Pd9Fe2Hf in P4/mmm (ε_biax = +1% in the (110) plane) was studied in HSE06, where its DOS within ~0.4 eV of EF equals 0.319 states/eV per atom, its spin polarization near EF equals -16.20 % and its highest spin magnetic moment among all atomic sites equals 3.893 μB.
MoTaTi2GeSi in Pm (+2.4% shear deformation between [001] and [010]) was studied in r2SCAN, where its DOS within ~0.4 eV of EF equals 0.658 states/eV per atom, its strain energy equals 4.054 meV atom⁻¹ and its shear stress equals 3.369 GPa.
CuBaTeO6 in P312 was studied in MS-PBEl, where its DOS within ~0.4 eV of EF equals 0.447 states/eV per atom.
Within PBEsol, Sn2Si4C5Ge in Pmm2 is found to have a DOS within ~0.4 eV of EF of 0.091 states/eV per atom, a G_VRH of 89.55 GPa, an isotropic Young's modulus in the Voigt–Reuss–Hill (VRH) scheme of 223.0 GPa, a ν (Hill average) of 0.245, a theoretical Vickers hardness (Hv, empirical model) of 13.52 GPa and a polycrystalline longitudinal elastic wave velocity vl of 7.292 km s⁻¹.
Within PBEsol, Hf2S2TeSe in Imm2 is found to have a DOS within ~0.4 eV of EF of 0.150 states/eV per atom.
Within SCAN+rVV10, Cu3SbSe4 in Fmm2 is found to have a DOS within ~0.4 eV of EF of 0.340 states/eV per atom.
Ag2SrBaPSb in Imm2 was studied in r2SCAN, where its DOS within ~0.4 eV of EF equals 0.078 states/eV per atom.
Zr4C2NO in P-1 was studied in r2SCAN, where its DOS within ~0.4 eV of EF equals 0.264 states/eV per atom and its configurational energy (Cmmm ordering taken as zero) equals -11.58 meV atom⁻¹.
Pd3LiSr3 in Cmcm (+1.8% shear deformation between [010] and [100]) was studied in PBEsol, where its DOS within ~0.4 eV of EF equals 0.421 states/eV per atom, its strain energy equals 0.586 meV atom⁻¹ and its shear stress equals 0.426 GPa.
Al3MnY3SiGe in P-6 (AFM, alternating (10-10) planes) was studied in HISS, where its DOS within ~0.4 eV of EF equals 0.320 states/eV per atom and its highest spin magnetic moment among all atomic sites equals 3.857 μB.
Within AM05, Cd5Mg5SrBa in Pmmm is found to have a DOS within ~0.4 eV of EF of 0.506 states/eV per atom.
Within vdW-DF3-opt1, C18H10F2N2O4 in P-1 is found to have a DOS within ~0.4 eV of EF of 0.084 states/eV per atom.